HSE06 ΔSCF on r²SCAN+rVV10 geometries gives a surface Hf atom (bonded to 4 O and 2 F, and to O of the adsorbate; 1.0 Å below the adsorbate-free surface's top heavy atom) beside intact adsorbed EtOH on fluorine-terminated m-HfO₂(001) with a bridging F density of 7.6 nm⁻² (surface concentration Γ = 0.95 nm⁻²) (remark: its lab check passed, but had no case like this; one of several forms of this termination; the surface is metastable, as it has a lower form; less sure for a transition metal in a compound) a ΔBE(Hf 4f7/2) vs. the substrate peak of 0.14 eV.